First-principles data

formula	symmetry	method	result
PuTeBr	Cmcm	r2SCAN+rVV10	maximum spin moment within an atomic sphere 4.84 Bohr magnetons
Co1 Cr1 Rb2 Se4	No. 70	r2SCAN+rVV10	maximum spin moment within an atomic sphere 2.25 Bohr magnetons
Fe2 Te4 V1	No. 12	r²SCAN	maximum spin moment within an atomic sphere 3.10 Bohr magnetons
Te4 Ti1 Zr2	No. 12	r2SCAN+rVV10	maximum spin moment within an atomic sphere 1.13 Bohr magnetons
Mg6RuO8	Fm-3m	r²SCAN	maximum spin moment within an atomic sphere 1.15 Bohr magnetons
Ag1 Cr4 Cu3 O12	No. 204	r2SCAN+U	maximum spin moment within an atomic sphere 2.06 Bohr magnetons
Ge1 Ni1 V2	No. 123	r²SCAN	maximum spin moment within an atomic sphere 1.13 Bohr magnetons; energy by which the best altermagnetic configuration is favored over the best non-altermagnetic one -2.5 meV per magnetic atom
Cu(AsF6)F	Imma	r²SCAN	maximum spin moment within an atomic sphere 0.75 Bohr magnetons; avg. spin splitting (VBM − 1 eV to VBM) 0.005 eV; average spin splitting in the lowest 1 eV of unoccupied states 0.019 eV; energy by which the best altermagnetic configuration is favored over the best non-altermagnetic one 0.0 meV per magnetic atom
Cu4 Fe1 Pt5	No. 123	r²SCAN	maximum spin moment within an atomic sphere 3.35 Bohr magnetons
RuOBrCl	Imm2	r2SCAN+rVV10	maximum spin moment within an atomic sphere 0.58 Bohr magnetons
V3NiIr2	Cmmm	r²SCAN	maximum spin moment within an atomic sphere 0.61 Bohr magnetons
Ge1 Mn1 O4	No. 109	r2SCAN+U	maximum spin moment within an atomic sphere 2.58 Bohr magnetons; energy by which the best altermagnetic configuration is favored over the best non-altermagnetic one -2.6 meV per magnetic atom
Hf2 In3 Ti1	No. 65	r²SCAN	maximum spin moment within an atomic sphere 0.98 Bohr magnetons
FeSb(P2O7)2	Pna21	r2SCAN+U	maximum spin moment within an atomic sphere 4.10 Bohr magnetons; avg. spin splitting (VBM − 1 eV to VBM) 0.005 eV; average spin splitting in the lowest 1 eV of unoccupied states 0.00 eV; energy by which the best altermagnetic configuration is favored over the best non-altermagnetic one 0.2 meV per magnetic atom
Al1 Cr2 V2	No. 166	r²SCAN	maximum spin moment within an atomic sphere 2.05 Bohr magnetons
Mg1 O6 Pu1 Ra2	No. 225	r2SCAN+U	maximum spin moment within an atomic sphere 2.14 Bohr magnetons
Ge1 Ni1 O6 Y2	No. 14	r2SCAN+U	maximum spin moment within an atomic sphere 1.69 Bohr magnetons; energy by which the best altermagnetic configuration is favored over the best non-altermagnetic one -0.3 meV per magnetic atom
Ca2CoIrN2	Pmmm	r²SCAN	maximum spin moment within an atomic sphere 1.48 Bohr magnetons
FeOF3	P-1	r2SCAN+U+rVV10	maximum spin moment within an atomic sphere 4.07 Bohr magnetons
Co1 Sn1 Zr4	No. 124	r²SCAN	maximum spin moment within an atomic sphere 0.31 Bohr magnetons
Ni3 Ru1 Ti4	No. 123	r²SCAN	maximum spin moment within an atomic sphere 0.63 Bohr magnetons
Na1 Pa1 Sc1 Se4	No. 74	r2SCAN+rVV10	maximum spin moment within an atomic sphere 0.98 Bohr magnetons; energy by which the best altermagnetic configuration is favored over the best non-altermagnetic one -2.7 meV per magnetic atom
Ca1 Cr1 N4 Zr2	No. 63	r²SCAN	maximum spin moment within an atomic sphere 1.75 Bohr magnetons
Co1 F2 O3 W1	No. 63	r2SCAN+U	maximum spin moment within an atomic sphere 2.59 Bohr magnetons; energy by which the best altermagnetic configuration is favored over the best non-altermagnetic one -2.3 meV per magnetic atom